Computed values

Formula & System & Method & Remark & Quadrupole coupling C_Q of ¹⁷O [MHz] \\
\hline
amorphous InGaZnO$_4$ with a low mass density of 5.24 g cm⁻³ & O atom (bonded to 2 In and 2 Zn; 3.12 Å from the defect) at an O vacancy holding one H (charge +1; as H on metal; the missing O was bonded to 2 In and 1 Zn; nearest metals In at 2.0 Å, In at 2.1 Å, Zn at 2.2 Å, Zn at 3.1 Å and Ga at 3.2 Å) & HSE06 on r2SCAN geometries & such values missed their lab check; a learned potential made the glass & -2.22 \\